When an H atom (neighbours Zn at 1.68 Å (which has 3 O), In at 1.88 Å (5 O); nearest O at 2.73 and 2.77 Å) at an O vacancy holding one H (charge 0; as H on metal; the missing O was bonded to 3 In and 1 Zn; nearest metals Zn at 1.9 Å, In at 2.2 Å, In at 2.8 Å, In at 3.4 Å and Zn at 3.8 Å) in amorphous In-Ga-Zn oxide (In:Ga:Zn = 1:1:2) is calculated with HSE06 on r2SCAN geometries (remark: not checked against measurements; a learned potential made the glass; this form is never the stable one in HSE06), the ¹H isotropic hyperfine parameter a is 9.8 MHz, the smallest-magnitude principal value of the ¹H hyperfine tensor is 7.9 MHz, the ¹H hyperfine interaction along the principal axis of second-strongest coupling is 8.1 MHz and the A_max(¹H) (hyperfine principal value of largest magnitude) is 13.5 MHz.
We ran transition-state theory on r2SCAN+rVV10 on Mo(CO)6 adsorbed on amorphous SiO2 with 4.1 OH per nm² (1.45 nm² cell, gas at 10 Pa) (remark: not checked against measurements; one patch of a glass that a learned potential made; the slab has a lower form) and found that its log₁₀ of the equilibrium fractional surface coverage of the undissociated molecule at 250 °C, reactions excluded is -7.2.
When dissociative electron attachment to gas-phase ZrF3(OH) forming OH⁻ and ZrF3 is calculated with PBE0-D3(BJ)//ωB97X-D3(BJ) (remark: not checked against measurements), the thermochemical threshold at 0 K is 3.81 eV.
When the insertion reaction MoOF4 + SiF2 → MoO(SiF3)F3 in the gas phase is calculated with r2SCAN-D4//ωB97X-D3(BJ) (remark: the same calculation in ωB97M-V missed its lab check on transition metals' reaction enthalpies), the enthalpy of reaction at 298 K is -175.8 kJ mol⁻¹.
When the reaction Cu(hfac)(vtms)* → Cu(hfac)* + vtms* on Al-terminated θ-CuAl2(001) precovered with 15.9 Al per nm² (1.83 nm² cell, hfac: hexafluoroacetylacetonate, vtms: vinyltrimethylsilane, SiC5H12) is calculated with harmonic transition-state theory on rev-vdW-DF2 (remark: this method missed its lab check on clean surfaces' barriers; the surface itself rearranges; only an estimate, as no saddle converged; may be too fast, as any rise to the separated fragments isn't counted; further bonds break past the saddle), the log10 of the reactive uptake coefficient per gas-surface collision at T = 300 °C is 0.0.
We ran RPBE on a pseudomorphic Ti overlayer on Pd(111) (remark: the same calculation in r2SCAN+rVV10 missed its lab check on wetting; the program warned about an electronic state; the slab's magnetism may be an artefact) and found that its overlayer-to-subsurface energy difference per atom, E_sub − E_surf, for the first ML capped by one substrate layer is -1.21 eV.
When Cl substitution for W at the (103)[010] symmetric tilt GB in C11b-type WSi2 (one solute atom per 1.00 nm²) is calculated with r²SCAN (remark: not checked against measurements; a lower, rearranged form isn't counted), the Rice-Wang ΔW_sep per solute, most favorable free-surface site on either side of the fracture (< 0 embrittling) is -6.16 eV, the change in work of separation per area, solute in the most favourable surface site on either side of the fracture is -0.99 J/m^2 and the FS segregation energy of the solute from a substitutional site in bulk WSi2, minimum-energy site on either fracture surface (negative = bound) is -7.48 eV.
When the reaction MoHCp(CO)* → MoH(CO)* + (Cp)* on Mo(110) is calculated with r2SCAN+rVV10//rev-vdW-DF2 (remark: this method puts whole depositions too far uphill), the ΔE_r (each adsorbed species calculated separately) is 0.27 eV.